DFT results

r2SCAN+rVV10 gives cubic Y3InN (space group Pm-3m, no. 221) a ρ of 5.96 g/cm3, a decomposition energy (negative if stable) of -99 meV/atom, a cohesive energy of 5.31 eV/atom and a DOS at E_F of 0.39 per eV per atom.